Cd1 P1 Rb1 (P-6m2) / PBEsol (remark: without LO-TO splitting) / highest zone-center phonon: 273 cm-1
ordered PtGeTe₀.₅S₀.₅ (P2₁) / PET-MAD-S 1.6 (machine-learned potential) / formation energy: -0.54 eV/atom
Be1 Hg2 Se2 Te1 (Cmc2₁) / HSE06 / density: 7.296 g/cm³ / mean distance to the nearest neighbour: 2.408 Å / lattice constant a: 12.43 Å / lattice constant b: 7.333 Å / lattice constant c: 6.951 Å / mean distance from Te to its nearest neighbour: 2.466 Å
B1 Ga2 N2 P1 (Imm2), +2% strain along the [001] axis, no transverse cell relaxation / PET-MAD-S 1.6 (machine-learned potential) / energy relative to the unstrained cell: 4.362 meV/atom / uniaxial stress, positive in tension: 5.997 GPa
ordered In₀.₂Al₀.₈Sb (Cm), keeping the GaAl₄Sb₅ lattice / PBEsol (remark: doubtful) / mean electronic relative permittivity: 12.36 / long-wavelength refractive index (mean over directions): 3.515
CsKRb2Te2 (P-3m1) / r2SCAN / lowest optical phonon at the zone centre (negative if imaginary): 39.77 cm⁻¹ / mean electronic relative permittivity: 3.995 / long-wavelength refractive index (mean over directions): 1.999
kesterite CZTSe (I-4), +4.5% shear, axes [110] and [001] / PET-OMAD-S+D3(BJ) (machine-learned potential) / energy relative to the unstrained cell: 4.777 meV/atom / shear stress: 1.559 GPa
Al1 V6 Zn1 (Pm-3) / r2SCAN / density: 6.142 g/cm³ / mean distance to the nearest neighbour: 2.443 Å / lattice constant a: 4.756 Å / mean distance from the Zn site to its 12 nearest neighbours: 2.657 Å